Simulation summary

At the r²SCAN+U level, cubic Ba2FeGdO6 in Fm-3m shows a quadrupole coupling size (O) of 6.09 MHz and a highest NQR line (O) of 1.83 MHz.
At the r²SCAN+rVV10 level, CsTaVS5 in P-1 shows an electron mass (along a) of 1.2 m_e, an electron mass (at 23° from b) of 9.1 m_e and an electron mass (at 14° from the normal to the ab plane) of 20 m_e.
According to r2SCAN, tetragonal AlSr5Zn4 in P4/mmm has a wavelength (dip in reflectance) of 700 nm and a reflectance (dip in reflectance) of 58 %.
According to r2SCAN, cubic CuMg in Pm-3m has a plasma frequency of 8.69 eV, a rms Fermi velocity of 12.5 ×10⁵ m/s and a resistivity times mean free path of 8.29 ×10⁻¹⁶ Ω m².
According to r²SCAN+rVV10, rhombohedral Cl6K4Mg in R-3c has an electrons per atom (filled shells, K 3p) of 6.0, a band centre from the valence band top (filled shells, K 3p) of -11.07 eV, an electrons per atom (filled shells, Cl 3p) of 5.8 and a band centre from the valence band top (filled shells, Cl 3p) of -0.88 eV.
According to r2SCAN, tetragonal HfMo3Nb2 in P4/mmm has a mean Bader basin volume (Hf) of 14.7 Å³, a mean Bader basin volume (Nb) of 15.2 Å³ and a mean Bader basin volume (Mo) of 19.3 Å³.
According to r²SCAN+rVV10, Rb2HgBrCl3 in Immm has an electron mass (along b) of 0.44 m_e, an electron mass (along a) of 0.49 m_e and an electron mass (along c) of 1.4 m_e.
At the r2SCAN level, monoclinic C3Mo2S3Ti4 in C2/c shows an electrons per atom (filled shells, Ti 3d) of 2.8, a band centre from the Fermi level (filled shells, Ti 3d) of -3.45 eV, an electrons per atom (filled shells, Mo 4d) of 5.1, a band centre from the Fermi level (filled shells, Mo 4d) of -3.96 eV, an electrons per atom (filled shells, C 2p) of 3.3 and a band centre from the Fermi level (filled shells, C 2p) of -4.43 eV.
According to r²SCAN+U, monoclinic iron(II) tantalate in P2 has a net moment of 0.00 μB per atom.
At the r2SCAN level, tetragonal Ir2Mg4Sr in P42/mnm shows an absorption of a small sphere in water (400 to 700 nm) of 17 μm²/μm³ and an absorption of a small sphere in water (700 to 1350 nm) of 5.2 μm²/μm³.
At the r²SCAN+SOC level, hexagonal ordered Sr0.5Ca0.5Se in P63/mmc shows a valence spin splitting of 0.00 meV, a valence spin splitting coefficient α of 0.00 eV Å, a conduction spin splitting of 0.00 meV and a conduction spin splitting coefficient α of 0.00 eV Å.
According to r²SCAN+rVV10, tetragonal Br5HfIRb2 in I4mm has an energy above hull of 8 meV/atom, a cohesive energy of 3.69 eV/atom, a density of 4.68 g/cm³ and a formation energy with spin-orbit coupling of -1.770 eV/atom.
At the r2SCAN level, rhombohedral InNTi2 in R-3m shows an energy of formation of -1.17 eV per atom.
At the r²SCAN+U level, rhombohedral cobalt(II) hexafluorosilicate in R-3 shows a largest spin moment within a sphere of 2.67 μB.
According to r2SCAN, orthorhombic InScTi2 in Cmcm has a quadrupole coupling size (Ti) of 5.20 MHz, a highest NQR line (Ti) of 1.08 MHz, a field gradient Vzz (In) of -1.89 ×10²¹ V/m², a field gradient's asymmetry (In) of 0.72, a quadrupole coupling size (In) of 35.4 MHz and a highest NQR line (In) of 5.64 MHz.
At the r2SCAN level, Ta4Mo in I4/mmm shows a states at Fermi level with spin-orbit coupling of 1.09 per eV per atom.
According to r²SCAN+rVV10, triclinic C10H18Cl2CoN6 in P-1 has a field gradient Vzz (Co) of -5.59 ×10²¹ V/m², a field gradient's asymmetry (Co) of 0.17, a quadrupole coupling size (Co) of 56.7 MHz and a highest NQR line (Co) of 12.1 MHz.
At the r²SCAN+rVV10 level, triclinic Ba2GaLaSe5 in P-1 shows a theoretical least direct gap of 2.36 eV.
According to r²SCAN+rVV10, LiRaPo2 in P4/nmm has a permittivity at 633 nm (ε1) of 2.7 and a permittivity at 633 nm (ε2) of 0.85.
According to r2SCAN, MgRh2Si2 in I4/mmm has a colour CIELAB (L*) of 80, a colour CIELAB (a*) of -2, a colour CIELAB (b*) of 5 and a colour CIELAB (C*) of 6.
At the r²SCAN+rVV10 shifted to the HSE06 gap level, rhombohedral Ag2Cl6LaLi in R3 shows a refractive index at 589 nm (across c) of 1.89 and a refractive index at 589 nm (along c) of 1.88.
At the r2SCAN level, rhombohedral AgBa6Pd in R-3 shows a shear modulus of 6.2 GPa, a Young's modulus of 15.8 GPa, a Poisson ratio of 0.28, a density of 4.01 g/cm³, a hydrostatic bulk modulus of 12.1 GPa and a universal anisotropy index of 0.48.
According to r²SCAN+SOC, monoclinic FeNaS3Ti in P21/m has an orbital moments (spins along b, Fe) of 0.051 μB, an orbital moments (spins along b, Ti) of -0.010 μB, an orbital moments (spins along [1 0 0.15], Fe) of 0.046 μB and an orbital moments (spins along [1 0 0.15], Ti) of -0.013 μB.
At the r2SCAN level, tetragonal FGe3La5 in I4/mcm shows a mean Bader basin volume (La) of 25.3 Å³, a mean Bader basin volume (Ge) of 33.8 Å³ and a mean Bader basin volume (F) of 12.9 Å³.
At the r2SCAN level, HfZrCo2Ir2Zn2 in P-4m2 shows a volume of 14.8 Å³ per atom.
According to r2SCAN, orthorhombic Ge2Ir4Si2Zr3 in Immm has a states at the Fermi level per eV per atom of its element (Zr 4d) of 0.70, a states at the Fermi level per eV per atom of its element (Ir 5d) of 0.61, a states at the Fermi level per eV per atom of its element (Ge 4s) of 0.015, a states at the Fermi level per eV per atom of its element (Ge 4p) of 0.25 and a states at the Fermi level per eV per atom of its element (Si 3p) of 0.24.
At the r²SCAN+U shifted to the HSE06 gap level, monoclinic Mn3O8Rb in C2/m shows a refractive index at long wavelengths of 3.19, an electronic permittivity of 10.2, a refractive index at 589 nm of 2.31, a birefringence at long wavelengths of 0.892, a birefringence at 589 nm of 1.524 and an onset of direct absorption at 1 per μm of 0.96 eV.
At the r2SCAN level, monoclinic K2C2O4·H2O in C2/c shows a bulk modulus of 27 GPa.
According to r2SCAN, YZr3C2S2 in P3m1 has a states at the Fermi level of 0.37 per eV per atom.
At the r2SCAN level, orthorhombic GaIn5La6 in Cmmm shows a mean Bader basin volume (La) of 26.2 Å³, a mean Bader basin volume (In) of 35.0 Å³ and a mean Bader basin volume (Ga) of 31.7 Å³.
According to r²SCAN+U+rVV10, monoclinic Br4InMnNa in P21/m has a mean spins with what they induce (Mn) of 5 μB.
At the r²SCAN+SOC level, triclinic C14H11Br2Cu2N5 in P-1 shows a valence spin splitting of 0.00 meV, a valence spin splitting coefficient α of 0.00 eV Å, a conduction spin splitting of 0.00 meV and a conduction spin splitting coefficient α of 0.00 eV Å.